We ran ωB97M-V//ωB97X-D3(BJ) on the gas-phase dissociative ionization e⁻ + TaCl5(PMe3) → TaCl4(PMe3) + Cl⁺ + 2 e⁻ (remark: not checked against measurements) and found that its 0 K thermochemical threshold energy is 16.58 eV.